Computed values

When trigonal selenium (P3_121, No. 152) (under biaxial strain of -0.75% in the (10-10) plane) is calculated with rVV10, the E(ε) − E(0) is 0.519 meV/atom and the mean in-plane normal stress in the tension-positive convention is -0.414 GPa.
We ran GGA-PBEsol on orthorhombic ordered Hf0.5Zr0.5B2 (Pmmm, No. 47) and found that its cell volume per atom is 9.9 Å3/atom.
We ran vdW-DF3-opt1 on LiTaIrAl (F-43m) and found that its cell volume per atom is 14.4 Å3/atom.
We ran HSE06 hybrid DFT on rhombohedral KLuO2 (R-3m, No. 166) and found that its cell volume per atom is 15.4 Å3/atom.
We ran MACE-MPA-0 (machine-learned potential) on CaRh2C2 (Fddd) and found that its E_f is -0.08 eV per atom.
When InFeB2O6 (R-3) (-2% uniaxial strain along [11-20]) is calculated with GGA-PBEsol (remark: not the ground state), the wavenumber of the lowest-lying optical phonon at the Brillouin zone centre (negative if imaginary) is 165.2 1/cm.
We ran r2SCAN meta-GGA on orthorhombic Al3PAsSb (C222_1, No. 20) and found that its lattice parameter a is 5.785 Å, its unit-cell parameter b is 17.24 Å, its c-axis lattice parameter is 5.774 Å, its D_calc is 3.559 g/cm^3, its mean distance to the closest neighbouring atom is 2.445 Å and its minimum distance from As to its nearest neighbors is 2.474 Å.
When monoclinic ordered Cs1.25Rb0.75Te (Pm, No. 6) is calculated with SCAN+rVV10, the conduction-band effective mass is 0.28 m_e.